Computed values

At the Stillinger-Weber (force field) level, ordered Cd₀.₇₅Zn₀.₂₅S₀.₇₅Te₀.₂₅ (P3m1, No. 156) shows a bulk modulus K of 70 GPa. According to DFT (PBEsol), Mo₅RuCuAl (Pmm2, No. 25) has a bulk modulus K of 253 GPa. At the SevenNet-l3i5+D3(BJ) (machine-learned potential) level, IrSF (P3m1, No. 156) shows a bulk modulus K of 53 GPa. At the Stillinger-Weber (force field) level, CdHg6Se7 (R3m) shows a bulk modulus K of 52 GPa.